germanium (Ge), 2D form by GFN1-xTB (tight binding) => near-Fermi-level density of states (DOS, window half-width ≈ 0.2 eV) 0.112 states/eV per atom, average in-plane Young's modulus of the sheet 48.59 N/m
disodium disulfide (NaS) (P63/mmc, No. 194), NiAs-type input structure by PBE => near-Fermi-level density of states (DOS, window half-width ≈ 0.2 eV) 0.764 states/eV per atom, Fermi velocity averaged over the Fermi surface 4.094 10⁵ m/s, ΔE relative to P63/mmc 426.8 meV atom⁻¹
ordered Hf0.4Ti0.6N (R-3m, No. 166), +2.4% uniaxial deformation along [0001] by LAK => near-Fermi-level density of states (DOS, window half-width ≈ 0.2 eV) 0.370 states/eV per atom
Mo2AlB2 (Cmmm), on the lattice of Mn2AlB2 by SCAN => near-Fermi-level density of states (DOS, window half-width ≈ 0.2 eV) 0.294 states/eV per atom
KTi2TaO6 (P4mm) by AM05 (remark: not the ground state) => near-Fermi-level density of states (DOS, window half-width ≈ 0.2 eV) 0.309 states/eV per atom, degree of spin polarisation around EF 71.81 %, maximum local spin moment 1.102 μB
CuGe2 (I4/mcm, No. 140), initial space group Fmmm, No. 69 by LAK => near-Fermi-level density of states (DOS, window half-width ≈ 0.2 eV) 0.330 states/eV per atom
PtTe (R-3m) by PBE+D3(BJ) => near-Fermi-level density of states (DOS, window half-width ≈ 0.2 eV) 0.487 states/eV per atom, Fermi velocity averaged over the Fermi surface 8.034 10⁵ m/s
SnMoS2Te2 (P3m1, No. 156) by rev-vdW-DF2 => near-Fermi-level density of states (DOS, window half-width ≈ 0.2 eV) 0.586 states/eV per atom